Computed values

With RPBE//rev-vdW-DF2, we obtain for the reaction SiH2SiH2* → 2 SiH2* on Co/Si-terminated CoSi(100) precovered with 12.8 Si per nm² (1.17 nm² cell) a reverse activation barrier from the separately adsorbed products of 1.06 eV and a ΔEa,app (covered − clean), with gas-phase reference states of 1.62 eV.

Calculations on HCOOH* → HCO* + OH* on CH2CHCH2/Rh(111) (CH2CHCH2 precoverage = 3.0 nm⁻²) (in-plane cell area 1.01 nm²) with RPBE//rev-vdW-DF2 yield a reverse activation barrier from the separately adsorbed products of 0.29 eV and a ΔEa,app (covered − clean), with gas-phase reference states of 0.35 eV.

Calculations on HCOOH* → CHOH* + O* on Mo(110) precovered with 5.3 Cl/nm² (in-plane cell area 1.12 nm²) with rev-vdW-DF2 (remark: this method missed its lab check on clean surfaces' barriers; the barrier may be too high, as the path starts above the reactants' lowest state; the layer rearranges into a higher form than its reference, and a lower one may exist) yield a reverse activation barrier from the separately adsorbed products of 1.33 eV and a ΔEa,app (covered − clean), with gas-phase reference states of 0.64 eV.

Calculations on C2H4* → CH2CH* + H* on Ir(111) precovered with 3.9 C/nm² (in-plane cell area 1.03 nm²) with rev-vdW-DF2 (remark: this method missed its lab check on clean surfaces' barriers; the layer rearranges into a lower form than its reference; the search may have missed a lower arrangement of the layer) yield a reverse activation barrier from the separately adsorbed products of 0.38 eV.

With RPBE//rev-vdW-DF2, we obtain for the reaction CO* → C* + O* on Al/Ni-terminated NiAl(110) precovered with 8.5 CO per nm² (in-plane cell area 0.94 nm²) (remark: the surface itself rearranges; the barrier may be too high, as the path starts above the reactants' lowest state; the saddle has no imaginary mode on a rigid slab; the saddle is mainly another motion than the bond's breaking) a reverse activation barrier from the separately adsorbed products of 1.91 eV.

With RPBE//rev-vdW-DF2, we obtain for H2* dissociation to 2 H* on Ru(0001) pre-covered with 11.8 O atoms/nm² (in-plane cell area 1.02 nm²) a reverse activation barrier from the separately adsorbed products of 0.45 eV and an Ea,app (from the gas-phase reactant) of 0.50 eV.